- S3SnTl2 (Cmcm): DFT-HSE06 magnetic moment per atom 0.00 μB per atom
- 2H-Se2W (P6_3/mmc): optB86b-vdW magnetic moment per atom 0.00 μB per atom
- AsCl4Cs (P2_1): r²SCAN+rVV10 magnetic moment per atom 0.00 μB per atom
- Se4TeZn5 (P3m1): r²SCAN+rVV10 magnetic moment per atom 0.00 μB per atom
- Gd2O15W4 (P2_1/c): DFT-r2SCAN (remark: the magnetic order is undecided) magnetic moment per atom 0.00 μB per atom
- Al4NaZn2 (Cmmm): DFT-r2SCAN magnetic moment per atom 0.00 μB per atom
- Ag2InAlSe4 (I-4): HSE06+D3 magnetic moment per atom 0.00 μB per atom
- As2Cu2Th (Pnma): DFT-r2SCAN magnetic moment per atom 0.00 μB per atom
- BSSe2Tl3 (P2_1/m): r²SCAN+rVV10 magnetic moment per atom 0.00 μB per atom
- As2La2Pd (P6_3/mmc): DFT-r2SCAN magnetic moment per atom 0.00 μB per atom
- AsAu3Sr2 (Imm2): r²SCAN+rVV10 magnetic moment per atom 0.00 μB per atom
- CaGeO3 garnet: r²SCANh magnetic moment per atom 0.00 μB per atom